Simulation summary

| Formula | System | Method | Remark | Result |
|---|---|---|---|---|
| bare (010) surface of NiSi (space group Pnma, b < a and b < c) | surface Ni atom (bonded to 3 Si, and to Si of the adsorbate; 0.1 Å below the adsorbate-free surface's top heavy atom) beside intact adsorbed SiH2, adsorbed at a surface density of 0.89 × 10¹⁴ per cm² | RPBE ΔSCF on r²SCAN+rVV10 geometries | its lab check passed, but had no case like this; the thin slab distorts; the surface is metastable, as it has a lower form; its calibration, in a metal, may not carry over; at best metastable, as a reacted form is lower; a bond of the surface opens | E<sub>B</sub>(Ni 2p3/2) (E<sub>F</sub> = 0, calibrated to one experimental line) 853.02 eV |
| hexagonal GaN | complex formed by silicon incorporated on the gallium sublattice and cadmium incorporated on the gallium sublattice, charge +1, spin 1/2, about C1 symmetry, nucleus: Ga with 4 N at 1.93 to 1.95 Å, 1.95 Å from the atom with the most spin, the higher in isotropic coupling's size of 2 such | PBEsol on HSE06 geometries | the isotropic part lacks core polarization | Fermi contact term for ⁶⁹Ga -44.9 MHz; axial hyperfine coupling constant b of ⁶⁹Ga (with A∥ = a + 2b) 1.89 MHz |
| post-reactive complex for WOF<sub>4</sub> + SiHCl<sub>3</sub> → WO(SiCl<sub>3</sub>)F<sub>3</sub> + HF (silylation, gas phase) | singlet spin state | r²SCAN-D4//ωB97X-D3(BJ) | not checked against measurements | H − H(separated reactants) at 298 K 96.7 kJ mol⁻¹ |
| near-interface O vacancy in HfSiO<sub>4</sub>/Si(001) | interface 1: HfSiO<sub>4</sub>/top Si(001) face, depth into amorphous HfSiO<sub>4</sub>: 5.6 Å, site coordination: 1 Hf + 1 Si | HISS | one site in one model; a metastable level in HSE06; not converged with the cell's size; a lower structure may be missing; the same calculation in HSE06 missed its lab check | trap energy E<sub>T</sub> − E<sub>V</sub> for the +2/+1 transition, referenced to the Si valence band 0.12 eV |